Computed values

1. Ti4SiC2As in P-6m2: GGA-PBEsol intrinsic resistivity at 300 K 33.1 micro-ohm cm
2. Zr3Zn2O8 in C2/m: SevenNet-0 (machine-learned potential) V/N 13.3 Å³ per atom
3. CdBeSe2 in Pna21: r²SCAN direction-averaged optical dielectric constant 6.078, isotropically averaged refractive index n(λ → ∞) 2.465
4. Pt5Ga in C2/m: MACE-MPA-0 (machine-learned potential) (remark: without LO-TO splitting) top zone-centre optical mode 193 cm^-1
5. Bi2OS2 in P4/nmm, +3% biaxial strain in the (001) plane, other dimensions held: PET-MAD-S 1.6+D3(BJ) (machine-learned potential) (remark: without LO-TO splitting) top zone-centre optical mode 450 cm^-1
6. W3Mo in Immm, +1% biaxial strain in the (010) plane: HSE DOS within ~0.2 eV of EF 0.344 states/eV per atom, ⟨vF⟩ 8.476 10⁵ m/s, E_strain 5.440 meV per atom, mean in-plane stress σ∥ (positive = tensile) 5.559 GPa
7. Al2Rh3Fe in P4/mmm, -3% uniaxial strain along [100]: optPBE-vdW V/N 13.5 Å³ per atom
8. Zn2IrSc in I4/mmm: GGA-PBEsol intrinsic resistivity at 300 K 18.0 micro-ohm cm